DFT results

Within HISS, a neutral missing Br atom (Va_Br) (next to 1 Cd and 2 V) in a sheet of Br6 Cd1 V2 (27-atom supercell) (remark: not the ground state; doubtful) is found to have an E_vac − E_CBM of 6.49 eV.
V substituting for Hf in a sheet of Hf3S4Se2 (1 in 12) was studied in HSE06, where its E_vac − E_CBM equals 5.41 eV.
Within r2SCAN+D3(BJ), a sheet of HgTeSe2 (C2/m) (2 layers) is found to have an E_vac − E_CBM of 4.08 eV.
The (010) surface plane of Al1 Sb1 Te3 (P2_1/m, monoclinic) (film 8.1 angstroms in thickness) was studied in r²SCAN, where its E_vac − E_CBM equals 4.08 eV.
Within r²SCAN, the (001) surface plane of α-sodium metavanadate (film 11.1 angstroms in thickness) is found to have an E_vac − E_CBM of 3.77 eV.
Within AM05, the (010) surface plane of Al2 As3 In1 (Cc, monoclinic) (film 6.2 angstroms in thickness) is found to have an E_vac − E_CBM of 4.55 eV.
Within r2SCAN+D3(BJ), a sheet of ZrSnSSe3 (Pm) (2 layers) (remark: doubtful) is found to have an E_vac − E_CBM of 5.36 eV.
An ultrathin sheet of As1 Cl1 Te1 (P6_3mc, hexagonal) (layer count 1) was studied in LDA (remark: doubtful), where its E_vac − E_CBM equals 5.58 eV.
The (010) surface plane of Br2 Cl4 Rb2 Zr1 (C2/m, monoclinic) (film 14.5 angstroms in thickness) was studied in LDA, where its E_vac − E_CBM equals 4.00 eV.
The (11-20) surface of SrTa2O6 (P-31m) (7.9 Å film) was studied in HISS, where its E_vac − E_CBM equals 2.60 eV.
The (11-20) surface of MgZn2O3 (P-3m1) (6.0 Å film) was studied in r2SCAN+D3(BJ), where its E_vac − E_CBM equals 3.94 eV.
Within HSE06, the (11-20) surface of Pb3CdS2Se2 (R-3m) (4.2 Å film) is found to have an E_vac − E_CBM of 2.85 eV.
Within r2SCAN+D3(BJ)-ATM, the (110) surface plane of Cd1 Hg1 Te2 (I-42d, tetragonal) (film 11.5 angstroms in thickness) is found to have an E_vac − E_CBM of 4.11 eV.
The (11-20) surface of HgGeS (P3m1) (7.1 Å film) was studied in r²SCAN, where its E_vac − E_CBM equals 4.15 eV.
Within HISS, an ultrathin sheet of Mo2 S1 Se2 Te1 (Cm, monoclinic) (2 monolayers) (remark: doubtful) is found to have an E_vac − E_CBM of 4.01 eV.
Within PBEsol, the (10-10) surface of InBiSe2 (R-3m) (6.1 Å film) is found to have an E_vac − E_CBM of 3.98 eV.
Within HISS, the (11-20) surface plane of Cs1 S2 Sc1 (R3m, rhombohedral) (film 5.7 angstroms in thickness) is found to have an E_vac − E_CBM of 1.52 eV.
An ultrathin sheet of Mo1 S4 W1 was studied in HSEsol, where its E_vac − E_CBM equals 4.00 eV.
The (001) surface of wolframite-type GaTaO4 (P2/c) (9.9 Å film) was studied in r²SCAN, where its E_vac − E_CBM equals 3.81 eV.
The (110) surface plane of K1 N2 Ta1 (I-42d, tetragonal) (film 4.1 angstroms in thickness) was studied in HSE06, where its E_vac − E_CBM equals 2.38 eV.
Within HSE06, P substituting for Se (site 2 of 5) in a sheet of W2Mo3Se10 (1 in 20) is found to have an E_vac − E_CBM of 5.09 eV.
Within r2SCAN+D3(BJ), the (110) surface plane of half-Heusler lithium zinc arsenide (F-43m, cubic) (film 12.5 angstroms in thickness) is found to have an E_vac − E_CBM of 2.76 eV.
A (110) film of FrTlCl3 (about 8 Å thick, with I for the outermost Cl) was studied in HSE06, where its E_vac − E_CBM equals 4.66 eV.
Within HSE06, the (11-20) surface plane of Mg1 Pb3 S5 Sn1 (R3m, rhombohedral) (film 8.1 angstroms in thickness) (remark: doubtful: the cells may differ in a second way, such as a distortion that only some of them made, so their differences needn't come from the stated change) is found to have an E_vac − E_CBM of 2.89 eV.
Within HSE06+D3(BJ), an ultrathin sheet of Hf2 Se1 Te3 (Pm, monoclinic) (3 monolayers) (remark: doubtful) is found to have an E_vac − E_CBM of 4.75 eV.
Within r²SCAN, the (010) surface of Ga5PAs3Sb (Imm2) (8.1 Å film) is found to have an E_vac − E_CBM of 3.93 eV.
The (001) surface of BeTl2GeTe4 (I-42m) (6.5 Å film) was studied in PBEsol, where its E_vac − E_CBM equals 4.52 eV.
The (001) surface plane of Ba2 Cu1 O8 P2 (C2/m, monoclinic) (film 13.2 angstroms in thickness) was studied in r²SCAN (remark: not the ground state), where its E_vac − E_CBM equals 4.04 eV.
The (001) surface plane of ZnAs2 (zinc diarsenide) (P4_32_12, tetragonal) (film 4.8 angstroms in thickness) was studied in HSEsol, where its E_vac − E_CBM equals 3.35 eV.
The (100) surface plane of Mg3 O4 Zn1 (Imm2, orthorhombic) (film 8.7 angstroms in thickness) was studied in PBEsol, where its E_vac − E_CBM equals 2.84 eV.
The (100) surface plane of Nb1 O5 V1 (P4/nmm, tetragonal) (film 6.8 angstroms in thickness) was studied in optPBE-vdW, where its E_vac − E_CBM equals 5.28 eV.
Within rVV10, a sheet of La2GeI2 (P-3m1) (1 layer) is found to have an E_vac − E_CBM of 4.56 eV.